DFT results

Q: What does DFT-HSE06 give for Cl1 F1 Mg2 O8 Ru2 in Cm, no. 8 (remark: doubtful: it relaxed to a cell whose proportions differ from the given one's by over 8%)?
A: The volume is 17 Å³/atom.

Task: estimate the DFT-PBEsol result for P2 Zn1 Zr6 in P-62m, no. 189.
Answer: density of states within about 0.2 eV of the Fermi level 0.845 states/eV per atom, shear modulus (Hill average) 66.98 GPa, Young's modulus (Hill average) 172.2 GPa, elastic constant C11 219.6 GPa, elastic constant C12 94.76 GPa and elastic constant C13 96.47 GPa

Task: estimate the r2SCAN+SOC result for GaAlPSb in I212121.
Answer: mean electron mass 0.17 m_e

Q: What does DFT-r2SCAN give for ordered InP0.6As0.4 in Imm2, no. 44?
A: The lowest optical phonon at the zone centre (negative if imaginary) is 49.52 cm⁻¹, the mean lattice thermal conductivity at 300 K is 30.38 W/(m K) and the mean lattice thermal conductivity at 300 K with a single isotope of each element is 30.46 W/(m K).

Q: What does PET-OMAD-S (machine-learned potential) give for BaSrMo2O8 in Pm (+1.6% biaxial strain in the (100) plane, other dimensions held)?
A: The energy relative to the unstrained cell is 2.563 meV/atom and the mean in-plane stress, positive in tension is 1.537 GPa.

Task: estimate the DFT-r2SCAN result for Cd1 Pb4 S1 Te4 in R-3m, no. 166.
Answer: computed smallest direct gap 0.994 eV

Task: estimate the r2SCAN+D3(BJ) result for PoTe3Se8 in C2.
Answer: density 5.835 g/cm³, mean distance to the nearest neighbour 2.495 Å, lattice constant a 10.72 Å, lattice constant b 8.394 Å, lattice constant c 7.742 Å and β of the conventional cell 91.66 °

Q: What does DFT (LDA) give for H4 I1 K5 in Immm, no. 71 (remark: doubtful: it includes the strain energy of another functional's geometry)?
A: The energy of formation is -0.5 eV/atom.

Task: estimate the OFR2 result for ZnRh2 in Fd-3m (on the lattice of MgRh2) (remark: doubtful).
Answer: density of states within about 0.2 eV of the Fermi level 1.170 states/eV per atom

Q: What does r2SCAN+rVV10 give for ordered Cs0.5Rb0.5Li2As0.5P0.5 in Pmm2, no. 25?
A: The volume is 25 Å³/atom.

Measurements on HfS2 (P-3m1) find a band gap of 1.9 eV.
Task: estimate the PBE0 result for HfS2 in R-3m (remark: doubtful: the step to a band edge, which was taken from another method's bands, may not hold here).
Answer: computed band gap 2.7 eV

When Sn (Fd-3m) is measured, the band gap is 0.0 eV (α (gray tin), zero-gap).
Q: What does MS0 give for α-Sn in Fd-3m, no. 227?
A: The computed band gap is 0.0 eV.